Calculated properties

Task: estimate the PBEsol result for B2SbP (space group P-4m2).
Answer: bulk elastic modulus 132 GPa